r²SCAN gives W (Im-3m) (under a constant hydrostatic pressure of 4 GPa, in shear on (112) along [-1-11], other stresses relaxed, stress and strain counted from the hydrostatic state) a d_min(W–W) at peak stress (neighbor pairs of the unstrained lattice) of 2.65 angstrom and a largest separation of initially neighboring tungsten atoms at the highest stress reached of 3.45 angstrom.